DFT results

CaMnGe3 (P63/mmc); DFT-r2SCAN; unscreened Drude plasma energy: 3.05 eV; minimum unscreened plasma energy over polarizations: 2.92 eV; energy of the lowest plasmon mode: 16.46 eV; α_s (opaque sample): 45 %; T_lum (film thickness 10 nm): 17 %; energy width ΔE of the hyperbolic window: 0.00 eV
Sc₂Sr₃O₅Br₂ (I4/mmm, tetragonal); r²SCAN+rVV10; theoretical band gap: 4.6 eV